DFT results

With hybrid DFT (HSE06), we obtain for a NbNi₃(0001) slab [P6₃/mmc, no. 194] (8.5-Å-thick slab) a workfunction of 4.9 eV.
Calculations on the Ge_Ga defect in AgCuGa [P6̄m2, no. 187] (1-in-12 replacement) with DFT (r2SCAN) yield an average DOS within approximately ±0.4 eV of the Fermi level of 0.278 states/eV per atom.
Calculations on the (001) surface of scheelite-type CaMoO4 [I41/a] (11.3 Å film) with DFT (LDA) yield an EA of 4.5 eV.
With DFT (r2SCAN), we obtain for Nb₂CN [Imm2, no. 44] an enthalpy of formation of -0.9 eV/atom.
With PET-MAD-S 1.6 (machine-learned potential), we obtain for a neutral Ga vacancy in GaSb [R-3m] (28-atom cell, Ga-rich) an E_form of 1.9 eV.
Calculations on Ti9Al3C2N [P-3m1] with mTASK yield an average DOS within approximately ±0.4 eV of the Fermi level of 0.683 states/eV per atom.
With optB88-vdW, we obtain for the Ir_Co defect (site 2 of 2) in Co₂NiCuAl₄ [P4mm, no. 99] (1-in-8 replacement) an average DOS within approximately ±0.4 eV of the Fermi level of 0.384 states/eV per atom, a net spin magnetic moment per cell of 0.002 Bohr magnetons and a highest spin magnetic moment among all atomic sites of 0.003 Bohr magnetons.
Calculations on the Vac_O⁰ defect (site 4 of 8) in LaAlTa₂O₈ [Cm, no. 8] (supercell of 48 atoms) with SCAN+rVV10 yield a net spin magnetic moment per cell of 2 Bohr magnetons and a highest spin magnetic moment among all atomic sites of 0.841 Bohr magnetons.
With DFT (LDA), we obtain for gamma-TeO₂ (remark: doubtful: it includes the strain energy of another functional's geometry) an enthalpy of formation of -1.3 eV/atom. Measurements on TeO2 (P41212) find a formation enthalpy of -325.5 kJ/mol (298 K).
With hybrid DFT (HSE06), we obtain for the F_O defect (2-fold site) in LiNbO₃ [Pm, no. 6] (1-in-18 replacement) (remark: doubtful) a net spin magnetic moment per cell of 0.000 Bohr magnetons and a highest spin magnetic moment among all atomic sites of 0.093 Bohr magnetons.
With hybrid DFT (HSE06), we obtain for Hf₅ZrCo₂ [Cm, no. 8] an average DOS within approximately ±0.4 eV of the Fermi level of 0.866 states/eV per atom and an energy relative to the composition-weighted average of Zr₃Co and Hf₃Co in their Cmcm forms of 1.925 meV atom⁻¹.
Calculations on SrPbCuO₃ [C2/c, no. 15] with MACE-MPA-0 (machine-learned potential) yield a cell volume per atom of 15 Å^3/atom.
Calculations on Hf₃Co₂Cu₂Au [Ama2, no. 40] with hybrid DFT (HSE06) (remark: doubtful: it includes the strain energy of another functional's geometry) yield an enthalpy of formation of -0.2 eV/atom.
With DFT (r2SCAN), we obtain for a Ti₅Ir₆Zn(001) slab [Immm, no. 71] (6.2-Å-thick slab) a surface energy of 2.6 J m⁻².
Calculations on the Sb_P defect (next to 3 Cu and 6 Mn) in La₂Cu₉Mn₃P₇ [P6̄, no. 174] (1-in-14 replacement) with HISS (remark: not the ground state) yield a net spin magnetic moment per cell of 29.75 Bohr magnetons and a highest spin magnetic moment among all atomic sites of 4.437 Bohr magnetons.
Calculations on Hf₃Rh₂NiGa₃ [P6̄2m, no. 189] with PET-OMat-S (machine-learned potential) yield a lowest optical-branch frequency at the BZ center (negative for an imaginary mode) of 84.46 1/cm.